First-principles data

## Ca₄PdIn₃ [No. 123]
DFT-r2SCAN results
real relative permittivity (n² − k²) at 633 nm: -10
optical dielectric constant (imaginary part, 633 nm): 9.7

## ordered Cu₃Ge₀.₂₅Si₀.₇₅ [No. 123]
DFT-r2SCAN results
real relative permittivity (n² − k²) at 633 nm: -20
optical dielectric constant (imaginary part, 633 nm): 8.9

## RuCu₅Zn₆ [No. 71]
DFT-r2SCAN results
real relative permittivity (n² − k²) at 633 nm: -14
optical dielectric constant (imaginary part, 633 nm): 17

## Ga3Al [Imm2]
DFT-r2SCAN results
real relative permittivity (n² − k²) at 633 nm: -62
optical dielectric constant (imaginary part, 633 nm): 11

## Pd₆AuZn₅ [No. 71]
DFT-r2SCAN results
real relative permittivity (n² − k²) at 633 nm: -6.6
optical dielectric constant (imaginary part, 633 nm): 14

## Y₂Sc₄Si₃O₂ [No. 139]
DFT-r2SCAN results
real relative permittivity (n² − k²) at 633 nm: 6.2
optical dielectric constant (imaginary part, 633 nm): 13

## ScMgZn2 [P63/mmc]
DFT-r2SCAN results
real relative permittivity (n² − k²) at 633 nm: -0.79
optical dielectric constant (imaginary part, 633 nm): 17

## SrMg₃Al [No. 11]
DFT-r2SCAN results
real relative permittivity (n² − k²) at 633 nm: -13
optical dielectric constant (imaginary part, 633 nm): 26

## ordered Zn₇Ga₀.₅Al₀.₅ [No. 123]
DFT-r2SCAN results
real relative permittivity (n² − k²) at 633 nm: -35
optical dielectric constant (imaginary part, 633 nm): 4.4

## Mg₃Al [No. 139]
DFT-r2SCAN results
real relative permittivity (n² − k²) at 633 nm: -33
optical dielectric constant (imaginary part, 633 nm): 16

## LaScRuSi₂ [No. 119]
DFT-r2SCAN results
real relative permittivity (n² − k²) at 633 nm: 4.5
optical dielectric constant (imaginary part, 633 nm): 23

## Pr₄CuBr₅ [No. 12]
r2SCAN+rVV10 results
real relative permittivity (n² − k²) at 633 nm: 3.7
optical dielectric constant (imaginary part, 633 nm): 3.2

## NbVPd₂ [No. 123]
DFT-r2SCAN results
real relative permittivity (n² − k²) at 633 nm: -7.4
optical dielectric constant (imaginary part, 633 nm): 25

## HfTaRu2 [Fm-3m]
DFT-r2SCAN results
real relative permittivity (n² − k²) at 633 nm: 13
optical dielectric constant (imaginary part, 633 nm): 15

## Mg₃RhPd₂Ga₃ [No. 189]
DFT-r2SCAN results
real relative permittivity (n² − k²) at 633 nm: -9.0
optical dielectric constant (imaginary part, 633 nm): 12

## BaCaRhGa [No. 160]
r2SCAN+rVV10 results
real relative permittivity (n² − k²) at 633 nm: -5.5
optical dielectric constant (imaginary part, 633 nm): 11

## NiRu₂ [No. 63]
DFT-r2SCAN results
real relative permittivity (n² − k²) at 633 nm: -17
optical dielectric constant (imaginary part, 633 nm): 54

## Sr₂Zn₃Ga₅ [No. 72]
DFT-r2SCAN results
real relative permittivity (n² − k²) at 633 nm: -3.5
optical dielectric constant (imaginary part, 633 nm): 21

## C40 NbSi2 [P6222]
DFT-r2SCAN results
real relative permittivity (n² − k²) at 633 nm: 21
optical dielectric constant (imaginary part, 633 nm): 17

## Ir₃Cu [No. 12]
DFT-r2SCAN results
real relative permittivity (n² − k²) at 633 nm: -25
optical dielectric constant (imaginary part, 633 nm): 38

## antiperovskite Y₃InC
DFT-r2SCAN results
real relative permittivity (n² − k²) at 633 nm: 9.7
optical dielectric constant (imaginary part, 633 nm): 16

## HfCuGaAl [Pmmm]
DFT-r2SCAN results
real relative permittivity (n² − k²) at 633 nm: 4.3
optical dielectric constant (imaginary part, 633 nm): 18

## ScHfRh₂ [No. 225]
DFT-r2SCAN results
real relative permittivity (n² − k²) at 633 nm: -2.0
optical dielectric constant (imaginary part, 633 nm): 9.1

## Hf₂Pt₉Au [No. 123]
DFT-r2SCAN results
real relative permittivity (n² − k²) at 633 nm: 9.5
optical dielectric constant (imaginary part, 633 nm): 36

## Pd₂PbBi [No. 8]
DFT-r2SCAN results
real relative permittivity (n² − k²) at 633 nm: -9.8
optical dielectric constant (imaginary part, 633 nm): 25

## DyVB₄ [No. 55]
DFT-r2SCAN results
real relative permittivity (n² − k²) at 633 nm: 5.7
optical dielectric constant (imaginary part, 633 nm): 17

## Rb₃Cd₄F₁₂ [No. 229]
DFT-r2SCAN results
real relative permittivity (n² − k²) at 633 nm: 1.0
optical dielectric constant (imaginary part, 633 nm): 0.11

## La2Pt2Ag3 [C2/m]
DFT-r2SCAN results
real relative permittivity (n² − k²) at 633 nm: 0.42
optical dielectric constant (imaginary part, 633 nm): 14

## BaIrAl6 [P4/mmm]
DFT-r2SCAN results
real relative permittivity (n² − k²) at 633 nm: -0.65
optical dielectric constant (imaginary part, 633 nm): 12

## KCu₄As₂ [No. 166]
DFT-r2SCAN results
real relative permittivity (n² − k²) at 633 nm: 7.6
optical dielectric constant (imaginary part, 633 nm): 8.5

## Mg4Ir7P6 [Im-3m]
DFT-r2SCAN results
real relative permittivity (n² − k²) at 633 nm: 18
optical dielectric constant (imaginary part, 633 nm): 18

## HfIr₄Sn₆ [No. 121]
DFT-r2SCAN results
real relative permittivity (n² − k²) at 633 nm: 8.7
optical dielectric constant (imaginary part, 633 nm): 13